Calculated properties

Ta₆MoW₄Fe (Imm2) | r2SCAN+rVV10 (remark: doubtful: it includes the strain energy of another functional's geometry) | formation energy: -0.07 eV per atom
A15 V₃Pt, pressure: 3 GPa | DFT (PBEsol) | density of states within about 0.2 eV of the Fermi level: 1.404 states/eV per atom
Ba₂Sr₂SiGe (P4̄m2) | AK13 (remark: doubtful) | hole mass (harmonic mean over directions): 0.943 m_e
Na₂SrSe₂ (P3̄m1), -2% biaxial strain parallel to (112̄0) | mTASK | hole mass (harmonic mean over directions): 1.167 m_e
Mg₂CdZnSe₄ (I4̄2m) | revM06 | theoretical band gap: 4.15 eV
alpha-Zn3P2 (P42/nmc), at 10 GPa | r2SCAN meta-GGA | mean electron effective mass: 0.29 electron masses
In₂Ga₂AlSb₅ (C222₁), -0.5% biaxial strain parallel to (001) | SCAN0 | theoretical band gap: 1.20 eV
Co₅Ga₄Al (P4/mmm) | PET-OMat-S (machine-learned potential) | lowest optical phonon at the zone centre (negative if imaginary): 79.08 cm⁻¹
Ga₃AlTeSe₃ (P3m1), pressure: 4 GPa | HSE06+D3 | volume: 23.7 Å³ per atom
zirconium(IV) nitride (R3̄m) | r2SCAN meta-GGA | energy relative to the I-43d structure: -8.54 meV/atom
Hf3TaBi2As2 (P3m1), on the lattice of Hf3ZrBi2As2 | r2SCAN meta-GGA | mean distance to the nearest neighbour: 2.735 Å | mean distance from the Ta site to its 3 nearest neighbours: 2.589 Å
Na₂La₂NCl₅ (I4/mmm) | HSE06+D3(BJ) | theoretical smallest direct gap: 0.542 eV
orpiment (arsenic(III) sulfide), +2% biaxial strain parallel to (010) | r2SCAN0 | theoretical band gap: 3.66 eV [experiment: unstrained As2S3 (monoclinic, P21/c): band gap = 2.5 eV]
TiPt₂S₂Se₄ (P3m1) | GFN1-xTB (tight binding) (remark: doubtful: it relaxed to a cell whose proportions differ from the given one's by over 8%) | density of states within about 0.2 eV of the Fermi level: 1.181 states/eV per atom
Sr2NiTaO6 (Fm-3m), spins alternating (001) planes | HSE06 hybrid DFT | net magnetic moment: 0.00 μB per atom
NiTe2 (Pa-3) | PET-MAD-S 1.6 (machine-learned potential) | shear modulus (Hill average): 33.87 GPa | Young's modulus (Hill average): 88.55 GPa | elastic constant C11: 124.9 GPa | elastic constant C12: 52.37 GPa | elastic constant C44: 32.35 GPa | Poisson's ratio (Hill average): 0.307